SrCa4La (P4/mmm, No. 123) / r2SCAN / field gradient Vzz (Sr): -2.19 ×10²¹ V/m² / field gradient's asymmetry (Sr): 0.00 / quadrupole coupling size (Sr): 16.2 MHz / highest NQR line (Sr): 2.69 MHz / field gradient Vzz (La): 2.02 ×10²¹ V/m² / field gradient's asymmetry (La): 0.00
KMnTiS3 (P-1, No. 2) / r2SCAN / electrons per atom (filled shells, S 3p): 4.9 / band centre from the valence band top (filled shells, S 3p): -3.60 eV
Na3Mg2US6 (C2/m, No. 12) / r2SCAN shifted to the HSE06 gap / onset of direct absorption at 1 per μm: 3.62 eV / calculated onset above band gap: 0.66 eV / onset of direct absorption at 10 per μm: 3.70 eV / direct absorption at 589 nm: 0.00 per μm / efficiency of an ideal solar cell 0.5 μm thick by direct absorption: 1.7 %
SrNbF6 (R-3m) / r2SCAN shifted to the HSE06 gap / refractive index at long wavelengths: 1.40 / electronic permittivity: 1.95 / refractive index at 589 nm: 1.43 / birefringence at long wavelengths: 0.008 / birefringence at 589 nm: 0.015 / onset of direct absorption at 1 per μm: 2.38 eV
CaAu5Ga2 (Immm, No. 71) / r2SCAN / colour CIELAB (L*): 88 / colour CIELAB (a*): -3 / colour CIELAB (b*): 6 / colour CIELAB (C*): 7
HfCuBi (I4/mmm, No. 139) / r2SCAN+rVV10 / nearest neighbours (Cu–Cu): 2.53 Å / nearest neighbours (Hf–Cu): 2.76 Å / nearest neighbours (Bi–Bi): 3.16 Å
RaCeCl4 (C2/c, No. 15) / r2SCAN+U / nearest neighbours (Ce–Cl): 3.00 Å / nearest neighbours (Ra–Cl): 3.24 Å
Sc8MgIr2 (C2/m, No. 12) / r2SCAN / calculated band gap with spin-orbit coupling: 0.00 eV
TiNb14Pt (Cmmm, No. 65) / r2SCAN / nearest neighbours (Nb–Nb): 2.77 Å / nearest neighbours (Ti–Nb): 2.81 Å / nearest neighbours (Nb–Pt): 2.82 Å
BaMg3Ag2 (C2/m, No. 12) / r2SCAN / states at the Fermi level per eV per atom of its element (Ba 5d): 0.97 / states at the Fermi level per eV per atom of its element (Ag 4d): 0.030
Ti5Ga2Ge (I4/mcm) / r2SCAN / mean Bader charge (Ti): 1.02 e / mean Bader charge (Ga): -1.55 e / mean Bader charge (Ge): -1.96 e
La4CuGe8 (Pmm2, No. 25) / r2SCAN / absorption of a small sphere in water (400 to 700 nm): 16 μm²/μm³ / absorption of a small sphere in water (700 to 1350 nm): 5.3 μm²/μm³